Simulation summary

Within r2SCAN, MnFe3 (space group Pm-3m) is found to have a magnetic moment per atom of 0.72 μB per atom.
Within r2SCAN, SrZr2O5 (space group Cmcm) is found to have a magnetic moment per atom of 0.00 μB per atom.
Within r2SCANh, Bi(N3)3 (space group P-1) is found to have a magnetic moment per atom of 0.00 μB per atom.
GdRu3B2 (space group P6/mmm) was studied in r2SCAN, where its magnetic moment per atom equals 1.08 μB per atom.
Within r2SCAN+rVV10, Rb2LiNbSe4 (space group Fddd) is found to have a magnetic moment per atom of 0.00 μB per atom.
Within r2SCAN+rVV10, ZnGa4Sb4Te (space group R3m) is found to have a magnetic moment per atom of 0.00 μB per atom.
Ca7SnN6 (space group Ibam) was studied in r2SCAN, where its magnetic moment per atom equals 0.00 μB per atom.
Within r2SCAN0, La3In5O12 (space group Ia-3d) is found to have a magnetic moment per atom of 0.00 μB per atom.